Computed values

Pd$_3$Fe in C2/m, monoclinic, Ag substitutional on Pd (AgPd) (site 3 of 3), 1 in 24; r²SCAN; density of states within about 0.4 eV of the Fermi energy 0.622 states/eV per atom; spin polarization P close to the Fermi level -43.20 %; total spin moment m$_s$ of the cell 34.51 Bohr magnetons; largest single-site spin moment (m$_{max}$) 3.587 Bohr magnetons
In5AlN2As4 in P3m1, neutral In vacancy (site 4 of 5), 36-atom cell; r2SCAN+rVV10; density of states within about 0.4 eV of the Fermi energy 0.204 states/eV per atom
CaMnSb2 in P4/nmm; r²SCAN (remark: not the ground state; doubtful); density of states within about 0.4 eV of the Fermi energy 0.455 states/eV per atom
Al$_5$In$_6$GeP$_{10}$Sb$_2$ in Cm, monoclinic, far pair; LDA; density of states within about 0.4 eV of the Fermi energy 0.129 states/eV per atom
Mg5Rh2Pt in Pbam; LAK; density of states within about 0.4 eV of the Fermi energy 0.369 states/eV per atom
CaYCu2Ge2 (calcium yttrium copper germanide) in P-3m1, no. 164, neutral copper monovacancy (V_Cu), simulation box of 24 atoms; HSE; density of states within about 0.4 eV of the Fermi energy 0.356 states/eV per atom
rock salt AgF; optB88-vdW; density of states within about 0.4 eV of the Fermi energy 0.694 states/eV per atom
InHfSc$_2$C in P4/mmm, tetragonal, neutral Hf-on-In antisite (HfIn), 30-atom cell; OFR2; density of states within about 0.4 eV of the Fermi energy 0.531 states/eV per atom
Zn$_8$Hf in I4/mmm, tetragonal; r²SCAN; density of states within about 0.4 eV of the Fermi energy 0.336 states/eV per atom
Ti3Fe3AsP2 in P-62m; rSCAN; density of states within about 0.4 eV of the Fermi energy 0.663 states/eV per atom
Ti3Fe in Pm-3n; LDA; density of states within about 0.4 eV of the Fermi energy 1.671 states/eV per atom
Al$_6$Zn$_6$Y$_2$Gd in Fmmm, orthorhombic; GGA-PBEsol; density of states within about 0.4 eV of the Fermi energy 0.351 states/eV per atom; spin polarization P close to the Fermi level -23.09 %; ω$_{max}$(Γ) of the simulation cell 317.2 cm-1; largest single-site spin moment (m$_{max}$) 7.043 Bohr magnetons; enthalpy of mixing ΔH$_{mix}$ from the I4/mmm end members YZn$_2$Al$_2$ and GdZn$_2$Al$_2$ 0.246 meV/atom
1T-PtSe$_2$ in P$\bar{3}$m1, trigonal, Ag substitutional on Pt (AgPt), 1 in 9; r2SCAN+D3(BJ); density of states within about 0.4 eV of the Fermi energy 0.250 states/eV per atom
Al$_3$CoSc$_2$ in P6$_3$/mmc, hexagonal; r²SCAN; density of states within about 0.4 eV of the Fermi energy 0.634 states/eV per atom
V$_2$NbTa$_3$C$_3$ in Cm, monoclinic; GGA-PBEsol; density of states within about 0.4 eV of the Fermi energy 0.445 states/eV per atom
Cu$_6$Au$_5$Pt in Immm, orthorhombic; GGA-PBEsol; density of states within about 0.4 eV of the Fermi energy 0.266 states/eV per atom; VRH shear modulus G 58.46 GPa; polycrystalline Young's modulus (Hill) 158.4 GPa; ν$_H$ 0.355; polycrystalline longitudinal elastic wave velocity v$_l$ 4.103 km s⁻¹; v$_t$ (polycrystal) 1.948 km s⁻¹
Sn$_4$MgSe$_5$ in C2/m, monoclinic, As substitutional on Se (AsSe) (site 2 of 3), 1 in 15; HSE; density of states within about 0.4 eV of the Fermi energy 0.184 states/eV per atom
SnIn$_2$AgSr in I4mm, tetragonal, neutral Ag interstitial (Ag$_{\mathrm{i}}$), 25-atom cell; HISS; density of states within about 0.4 eV of the Fermi energy 0.204 states/eV per atom
paramontroseite VO$_2$; WC; density of states within about 0.4 eV of the Fermi energy 0.484 states/eV per atom; spin polarization P close to the Fermi level 93.53 %; largest single-site spin moment (m$_{max}$) 1.008 Bohr magnetons
mitrofanovite Pt$_3$Te$_4$, vanadium substitutional on Pt (next to 3 Pt and 3 Te), 1 in 12; GGA-PBEsol; density of states within about 0.4 eV of the Fermi energy 0.384 states/eV per atom
Sn$_6$Ru$_5$Fe in C2/m, monoclinic; GGA-PBEsol; density of states within about 0.4 eV of the Fermi energy 0.877 states/eV per atom; spin polarization P close to the Fermi level -18.92 %; ω$_{max}$(Γ) of the simulation cell 257.9 cm-1; largest single-site spin moment (m$_{max}$) 2.595 Bohr magnetons; enthalpy of mixing ΔH$_{mix}$ from the P6/mmm end members FeSn and RuSn -43.26 meV/atom
TaTi$_2$Si$_6$ in C222, orthorhombic, Hf substitutional on Ta (HfTa), 1 in 4; r²SCAN; density of states within about 0.4 eV of the Fermi energy 0.315 states/eV per atom
Sc3Ru2IrAl3 in P-62m, neutral Sc vacancy, 27-atom cell; rSCAN; density of states within about 0.4 eV of the Fermi energy 0.558 states/eV per atom
Al$_5$Mo in R$\bar{3}$c, rhombohedral, Mg substitutional on Mo (MgMo), 1 in 8; GGA-PBEsol; density of states within about 0.4 eV of the Fermi energy 0.311 states/eV per atom
Pt$_3$RhSr$_2$Si$_4$ in P$\bar{4}$m2, tetragonal, neutral Rh interstitial (Rh$_{\mathrm{i}}$), 30-atom cell; r²SCAN; density of states within about 0.4 eV of the Fermi energy 0.445 states/eV per atom
Co$_3$Y$_2$Ge in P6$_3$/mmc, hexagonal, neutral missing Y atom (VY), 36-atom cell; HSE; density of states within about 0.4 eV of the Fermi energy 0.286 states/eV per atom; spin polarization P close to the Fermi level -0.24 %; total spin moment m$_s$ of the cell 22.99 Bohr magnetons; largest single-site spin moment (m$_{max}$) 1.849 Bohr magnetons
Sc$_3$GeS$_2$ in P$\bar{3}$m1, trigonal, Ta substitutional on Sc (TaSc) (next to 6 S), 16.7% Ta; GGA-PBEsol; density of states within about 0.4 eV of the Fermi energy 0.506 states/eV per atom
ordered YAs$_{0.75}$Sb$_{0.25}$ in Cmmm, orthorhombic, S substitutional on As (SAs) (site 1 of 2), 1 in 12; LDA; density of states within about 0.4 eV of the Fermi energy 0.150 states/eV per atom
Sn$_2$Pt$_3$ in Pnma, orthorhombic; HISS; density of states within about 0.4 eV of the Fermi energy 0.261 states/eV per atom
U2FeS5 in C2/c; LDA; density of states within about 0.4 eV of the Fermi energy 1.505 states/eV per atom; spin polarization P close to the Fermi level 55.30 %; largest single-site spin moment (m$_{max}$) 1.412 Bohr magnetons
VMo$_3$S$_4$Se$_4$ in Imm2, orthorhombic, W substitutional on Mo (W$_{\mathrm{Mo}}$) (next to 4 S and 2 Se), 1 in 6; HISS; density of states within about 0.4 eV of the Fermi energy 0.191 states/eV per atom
PtScGe in Pnma, orthorhombic; r²SCAN; density of states within about 0.4 eV of the Fermi energy 0.368 states/eV per atom